Simulation summary

At the PBE level, a sheet of GeBi2Te4 (remark: doubtful) shows an E_vac − E_CBM of 5.02 eV. At the PBEsol level, a sheet of AlScO3 (remark: doubtful) shows an E_vac − E_CBM of 5.75 eV. According to vdW-DF, a sheet of Mg2GeSe6S (remark: doubtful) has an E_vac − E_CBM of 4.63 eV. At the LDA level, a sheet of SnO2 shows an E_vac − E_CBM of 6.22 eV. At the PBE level, a sheet of MoSe2 (on the lattice of MoS2) shows an E_vac − E_CBM of 3.75 eV. At the HSE06@PBE level, a sheet of ZrPtSSe3 (+1.5% biaxial strain in its plane) (remark: doubtful) shows an E_vac − E_CBM of 4.64 eV. According to revPBE, a sheet of FeCrBr6 (-1.6% biaxial strain in its plane) (remark: not the ground state) has an E_vac − E_CBM of 5.86 eV. According to HSE06@PBE, a sheet of Al2BN3 (+1% biaxial strain in its plane) has an E_vac − E_CBM of 1.88 eV.